Computed values

Compound & Case & Method & Remark & O 1s BE shift (initial state only) vs. mean O BE of the defect-free film [eV] & ΔE$_B$(O 1s, initial state) with respect to the same site in the defect-free cell [eV] \\
\hline
amorphous-phase InGaZnO$_4$ & O atom (bonded to 1 Ga and 2 Zn; 3.38 Å from the defect) at an O vacancy (charge 0; the missing O was bonded to 2 In, 1 Ga and 1 Zn; nearest metals In at 1.9 Å, Zn at 2.0 Å, Ga at 2.0 Å, In at 2.1 Å and Zn at 3.3 Å) & r2SCAN & not checked against measurements; a learned potential made the glass; with the core hole its sign may differ & 0.08 & -0.35 \\